{"compound": "MgNdNi₂P₂ (magnesium neodymium nickel phosphide)", "space_group": "P3̄m1, no. 164", "method": "HSE12s", "net spin moment [μB/atom]": 0.50}
{"compound": "SnK₂Cl₄I₂", "space_group": "I4/mmm, no. 139", "method": "MACE-MPA-0 (machine-learned potential)", "cell volume per atom [Å^3/atom]": 35.3}
{"compound": "Sn3S2Se2Te2", "space_group": "P3m1", "system": "P3m1 order with 0% unlike pairs", "method": "HSE06+D3(BJ)", "DOS within ~0.4 eV of EF [states/eV per atom]": 0.135}
{"compound": "C₂H₁₂F₆N₆Ti", "space_group": "C2/m, no. 12", "system": "+2.4% biaxial strain in (001), no Poisson relaxation", "method": "G0W0+BSE", "remark": "doubtful: the cells may be in different spin or electronic states, so their differences needn't come from the stated change", "binding energy of the lowest Q = 0 exciton [eV]": 1.873}